DFT results

[B3LYP-D4/C-PCM with no outer waters] aqueous [Sn(C3H4N2)(OH)(H2O)]⁺, distorted trigonal pyramidal, singlet, ligand bound by 1 ring N, protonated at ring N; ligand, in any protonation state: imidazole: Sn–N(ring) distance = 2.263 Å, bond length R(Sn–OH) = 2.064 Å, Sn–OH₂ distance = 2.382 Å